DFT results

Formula & Symmetry & Case & Method & Result \\
\hline
CuBiS2 & Pnma & +3.6% biaxial strain in the (001) plane, other dimensions held & PET-OMat-S (machine-learned potential) & E(ε) − E(0) 18.08 meV/atom; average in-plane stress (σ$_{xx}$ + σ$_{yy}$)/2 (tensile > 0) 3.343 GPa \\
tantalum niobium silicide Ta$_{2}$NbSi$_{6}$ & C222, no. 21 & -0.8% biaxial strain in the (100) plane & PET-OMat-S (machine-learned potential) & E(ε) − E(0) 2.571 meV/atom; average in-plane stress (σ$_{xx}$ + σ$_{yy}$)/2 (tensile > 0) -3.553 GPa \\
Y$_{2}$NP & R-3m, no. 166 & -1.6% uniaxial strain along [1-100] & PET-OMAD-S (machine-learned potential) & E(ε) − E(0) 2.285 meV/atom; σ (uniaxial, tension positive) -2.565 GPa \\
CSi$_{2}$ & C2/m, no. 12 & -2.4% biaxial strain in the (100) plane & CHGNet 0.3.0 (machine-learned potential) & E(ε) − E(0) 8.631 meV/atom; average in-plane stress (σ$_{xx}$ + σ$_{yy}$)/2 (tensile > 0) -4.049 GPa \\